formula & symmetry & case & functional & remark & result \\
\hline
ZnRe2N4 & P63/mmc, #194 & carriers: electrons & DFT-HSE06 & or more & electron mass in HSE06, in the heaviest direction 50 mₑ \\
CoRuOsAu2Al4 & Cmcm, #63 & - & DFT-r2SCAN & - & net moment 0.00 μB/atom \\
HfGe & Pnma, #62 & dilute Th solute & DFT-r2SCAN & - & heat of solution of Th on Hf's site -0.30 eV; heat of solution of Th on Hf's site at saturation 1.60 eV; change of volume by one atom of Th on Hf's site 16.8 Å³; binding energy of Th on Hf's site with a vacancy 0.12 eV \\
Sr3Sn2O7 & Cmc21, #36 & - & evGW0 & - & calculated band gap 4.94 eV \\